First-principles data

compound	space group	theory	average distance between Cu and its 2 nearest neighbours [Å]
CuAgN<sub>2</sub>C<sub>2</sub>O<sub>2</sub>	C2/m	HSE06+D3	1.889